When rhombohedral Si$_3$Ge$_3$N$_8$ (R3) (uniaxial strain ε = +1.5% along [0001]) is calculated with PBE+D3(BJ), the average electron effective mass is 0.33 m_0.

When Ga6AlN7 (C2/m) (+0.5% biaxial strain in the (100) plane) is calculated with DFT (PBE), the average electron effective mass is 0.24 m_0.

When tetragonal K$_3$ScF$_2$Cl$_4$ (I4/mmm) is calculated with DFT (r2SCAN), the average electron effective mass is 2.86 m_0.

We ran GLLB-SC on Si2CGe (I-42d) and found that its average electron effective mass is 0.25 m_0.